Calculations on MoW$_{3}$O$_{12}$ [Cm] with PBEsol (remark: doubtful: the cell and its end members may not have kept one structure) yield an energy of mixing ΔE$_{mix}$ (reference states: WO$_{3}$ and MoO$_{3}$, both in space group P$\bar{4}$21m) of 1.478 meV atom⁻¹.
Calculations on MoWO$_{6}$ [Cmm2] with PBE0 (remark: doubtful: the cell and its end members may not have kept one structure) yield an energy of mixing ΔE$_{mix}$ (reference states: WO$_{3}$ and MoO$_{3}$, both in space group P$\bar{4}$21m) of 4.673 meV atom⁻¹.